DFT results

one Br atom on free-standing graphene with a single C vacancy whose 3 rim atoms are replaced by N; HSE06-D3(BJ) on r2SCAN+rVV10 geometries (remark: r2SCAN+rVV10 missed the one such barrier measured; bonds of the sheet break open; the atom probably desorbs more easily than it passes; partly strain, at r2SCAN+rVV10's lattice constant); energy barrier for passing through the sheet from the landing site 6.57 eV; crossing barrier through the membrane from the deepest minimum 6.59 eV
one scandium atom on an unsupported 1H-MoSe<sub>2</sub> monolayer with two neighbouring columns of selenium removed; HSE06+rVV10 on r2SCAN+rVV10 geometries (remark: not checked against measurements; a trap on the path costs more to leave; assumes that the spin changes freely; leaving the opening costs more); energy barrier for passing through the monolayer from the landing site 0.66 eV